Simulation summary

Within HSE06+D3(BJ), S₅TeTi₃ (Cm, No. 8) (remark: doubtful: the cell and its end members may not have kept one structure) is found to have an energy of mixing from TiTe2 and TiS2 in the R3m structure of -1.687 meV/atom.